Ba2PtCuSb2 (P-6m2); GGA-PBEsol (remark: doubtful); density of electronic states g(E) within roughly 0.4 eV on either side of the Fermi level 0.390 states/eV per atom
tetragonal Al₂Ga₂Mg (I4/mmm), neutral Mg antisite on the Al site, 45-atom simulation cell; r²SCAN (remark: doubtful); density of electronic states g(E) within roughly 0.4 eV on either side of the Fermi level 0.253 states/eV per atom
cubic Zn₂NiRh (Fm-3m); vdW-DF-C09; density of electronic states g(E) within roughly 0.4 eV on either side of the Fermi level 0.408 states/eV per atom
hexagonal Ga₂Zr₆P (P-62m); HSE; density of electronic states g(E) within roughly 0.4 eV on either side of the Fermi level 0.625 states/eV per atom; GH 78.01 GPa; Hill Young's modulus EH 194.4 GPa; c11 224.2 GPa; c12 68.31 GPa; c13 89.73 GPa
rhombohedral AuPd₃Mg₄ (R-3m), neutral vacant Mg site (14-fold site), 32-atom simulation cell; r²SCAN+SOC; density of electronic states g(E) within roughly 0.4 eV on either side of the Fermi level 0.336 states/eV per atom
SrHf3N4 (P63/mmc), neutral Sr interstitial, 48-atom cell; GGA-PBEsol; density of electronic states g(E) within roughly 0.4 eV on either side of the Fermi level 0.226 states/eV per atom
Pd5PtB4 (C2); HSE; density of electronic states g(E) within roughly 0.4 eV on either side of the Fermi level 0.109 states/eV per atom; mixing enthalpy with respect to R-3c Pt₃B₂ and R-3c Pd₃B₂ -12.85 meV/atom
tetragonal NiCo₂W (P4/mmm), Ag-on-Ni substitution, 1/8 substitution; HSE (remark: doubtful: the average over energy may be far from the value at the Fermi level itself, and can even change the other way); density of electronic states g(E) within roughly 0.4 eV on either side of the Fermi level 0.519 states/eV per atom